[HSE06 hybrid DFT] In2GaSb3 (space group I-4m2), cadmium-for-gallium substitution (Cd_Ga), 1 in 5: computed energy separation between the highest filled and lowest empty states = 0.000 eV, largest atomic spin magnetic moment = 0.125 μB
[SCAN] stannite Cu2ZnSnSe4, neutral oxygen interstitial (O_i), 32-atom cell: computed energy separation between the highest filled and lowest empty states = 0.028 eV
[SCAN] MgCdZn2O4 (space group R3m), P substituting for O (next to 3 Cd and 1 Zn), 25% P: computed energy separation between the highest filled and lowest empty states = 0.000 eV
[r2SCAN meta-GGA] Cu2FeSnS4 (space group Fmm2), bismuth-for-tin substitution (Bi_Sn), 1 in 4: computed energy separation between the highest filled and lowest empty states = 0.000 eV
[PBE+D3(BJ)] Ca2Mg4AsN3 (space group Cm): computed energy separation between the highest filled and lowest empty states = 0.040 eV
[r2SCANh] NaLiNb2O6 (space group R3), nitrogen-for-oxygen substitution (N_O) (3-fold site), 1 in 24: computed energy separation between the highest filled and lowest empty states = 1.913 eV, total spin moment m_s of the cell = 1 μB, largest atomic spin magnetic moment = 0.631 μB
[PW91] cubic GaAs, neutral arsenic-on-gallium antisite (As_Ga), 54-atom cell: computed energy separation between the highest filled and lowest empty states = 0.000 eV
[rev-vdW-DF2] GeSb2STe3 (space group R3m), neutral germanium vacancy (V_Ge), 28-atom cell: computed energy separation between the highest filled and lowest empty states = 0.000 eV
[DFT (PBEsol)] Hg3Zn3Se5Te (space group P3m1): computed energy separation between the highest filled and lowest empty states = 0.000 eV
[GFN1-xTB (tight binding)] wurtzite BP (space group P63mc), neutral P-on-B antisite, 36-atom cell: computed energy separation between the highest filled and lowest empty states = 0.808 eV
[rev-vdW-DF2] TiMoSeTe3 (space group P3m1), Cl substituting for Te (site 1 of 3), 8.33% Cl: computed energy separation between the highest filled and lowest empty states = 0.000 eV
[r2SCAN+D3(BJ)] Sb4SeTe5 (space group P-1), neutral Te vacancy (site 2 of 3), 30-atom cell: computed energy separation between the highest filled and lowest empty states = 0.176 eV
[DFT-LDA] molybdenite (MoS2) (space group P6_3/mmc), iron-for-molybdenum substitution (Fe_Mo), 1 in 8: computed energy separation between the highest filled and lowest empty states = 0.000 eV
[HSE06 hybrid DFT] ordered SnS1.5Se0.5 (space group R-3m), bismuth-for-selenium substitution (Bi_Se), 1 in 4: computed energy separation between the highest filled and lowest empty states = 0.000 eV, largest atomic spin magnetic moment = 0.293 μB
[r2SCAN meta-GGA] InGaSb2 (space group P-4m2), neutral Ga vacancy (site 1 of 2), 24-atom cell: computed energy separation between the highest filled and lowest empty states = 0.000 eV
[PBE+D3(BJ)] WMoSSe3 (space group P3m1), neutral selenium vacancy (V_Se) (site 1 of 3), 24-atom cell: computed energy separation between the highest filled and lowest empty states = 0.000 eV
[DFT (PBE)] VS2O8 (space group R3), nitrogen-for-oxygen substitution (N_O) (site 8 of 8), 1 in 24: computed energy separation between the highest filled and lowest empty states = 0.194 eV
[PBE+D3] ordered Sn1.5Ge1.5N4 (space group Pm), neutral germanium vacancy (V_Ge) (site 2 of 3), 28-atom cell: computed energy separation between the highest filled and lowest empty states = 0.000 eV
[PW91] In2GaAl2As5 (space group Cm), lead-for-indium substitution (Pb_In) (site 2 of 2), 1 in 6: computed energy separation between the highest filled and lowest empty states = 0.000 eV
[PBE0@PBE] NaBaSrO6Cl (space group F-43m), lithium-for-sodium substitution (Li_Na), 1 in 4: computed energy separation between the highest filled and lowest empty states = 3.644 eV
[LDA (VWN)] rhombohedral Bi2Se3 (space group R-3m), Cl substituting for Se (3-fold site), under -1% of biaxial strain in the (0001) plane, 16.7% Cl: computed energy separation between the highest filled and lowest empty states = 0.000 eV
[GFN1-xTB (tight binding)] Ge (space group P-3m1), neutral hydrogen interstitial (H_i), 36-atom cell: computed energy separation between the highest filled and lowest empty states = 0.000 eV
[rev-vdW-DF2] ScGeSbTe4 (space group R3m), indium-for-germanium substitution (In_Ge), 1 in 4: computed energy separation between the highest filled and lowest empty states = 0.000 eV
[TPSS] ordered Ge0.375Si0.625 (space group Pm), arsenic-for-silicon substitution (As_Si) (site 1 of 5), 20% As: computed energy separation between the highest filled and lowest empty states = 0.000 eV
[DFT (PBEsol)] Li4Mg2SiSn (space group Cmm2), neutral lithium vacancy (V_Li) (site 1 of 5), 32-atom cell: computed energy separation between the highest filled and lowest empty states = 0.000 eV
[DFT-LDA] CdHg5S5Se (space group P3m1), bismuth-for-sulfur substitution (Bi_S) (site 2 of 5), 20% Bi: computed energy separation between the highest filled and lowest empty states = 0.000 eV
[DFT (PBEsol)] vacancy-ordered double perovskite Cs2PtI6, gallium-for-platinum substitution (Ga_Pt), 1 in 4: computed energy separation between the highest filled and lowest empty states = 0.000 eV
[LDA+U] Zn2PBr (space group P3m1): computed energy separation between the highest filled and lowest empty states = 0.000 eV
[LAK] BaB6 (space group R-3m), neutral C interstitial, under +3% of biaxial strain in the (111) plane, 28-atom cell: computed energy separation between the highest filled and lowest empty states = 0.000 eV
[SCAN] MoSSe (space group P-6m2), neutral Mo vacancy (next to 6 S), 24-atom cell (remark: doubtful: the moment doesn't fit the electron count, so bands are partly filled on this k-mesh): computed energy separation between the highest filled and lowest empty states = 0.000 eV
[HSE06 hybrid DFT] HfTi2VO8 (space group Pm), neutral oxygen vacancy (Vac_O) (site 8 of 8), 24-atom cell: computed energy separation between the highest filled and lowest empty states = 1.633 eV, total spin moment m_s of the cell = 2 μB, largest atomic spin magnetic moment = 0.980 μB
[r2SCAN meta-GGA] chalcopyrite CuInSe2 (space group I-42d), Ti substituting for In, 25% Ti: computed energy separation between the highest filled and lowest empty states = 0.000 eV